{"formula": "one fluorine atom introduced into the amorphous Ta50Si20N30 structure", "case": "averaged over supercells, no ZPE correction", "xc": "r²SCAN", "remark": "not checked against measurements; a most stable site has a host atom moved to another place, and a lower one may have been missed; the glass itself settled at a site, which makes this unsure; for H in metallic glasses such barriers are mostly above the measured ones; a learned potential made the glass", "Ea,diff [eV]": 2.50}
{"formula": "one oxygen atom introduced into the amorphous Ti35Si22N43 structure", "case": "single periodic cell, highest barrier point of the easiest cell-spanning diffusion path, surrounded by Si at 1.84 Å, Si at 1.85 Å, Ti at 2.09 Å, static energies without ZPE", "xc": "PBEsol on rescaled r2SCAN geometries", "remark": "not checked against measurements; a most stable site has a host atom moved to another place, and a lower one may have been missed; for H in metallic glasses such barriers are mostly above the measured ones; a learned potential made the glass", "Ea,diff [eV]": 2.42}